Calculated properties

Compound & System & Method & Remark & Infrared intensity (per cell, field normal to the surface) [km/mol] \\
\hline
amorphous SiO$_2$ with 4.1 OH/nm² & band of the bend of CH bonded to two C (mixed with the C-C stretch of CH bonded to two C; the highest in wavenumber of 6 such; one mode per cell) at the reacting site after the step O-H* + SiPh(OMe)3 → O-SiPh(OMe)2* + MeOH, 1.5 nm² per periodic cell & r2SCAN+rVV10 & not checked against measurements; one small patch, and a learned potential made the glass; the product may have lower forms & 0.1 \\